DFT results

Sm$_{2}$VO$_{4}$(PO$_{4}$) in I-4m2 was studied in Boltzmann equation in r2SCAN, where its proportion of κ$_{L}$ due to wave-like phonon tunnelling at 300 K (Boltzmann equation, r2SCAN) equals 3 %, its orientationally averaged κ$_{lat}$ at 300 K from r2SCAN equals 8.09 W/(m·K), its κ$_{ph}$ anisotropy ratio (max/min, 300 K, r2SCAN-BTE) equals 1.32, its 300 K lattice thermal conductivity (LTC) in the lowest-κ direction from r2SCAN Boltzmann transport calculations equals 7.31 W/(m·K) and its r2SCAN average phonon linewidth-to-frequency ratio at 300 K equals 1.5 %.
Within r²SCAN, RhTeBr in Pnma is found to have a cell volume per atom of 24.9 Å³ per atom.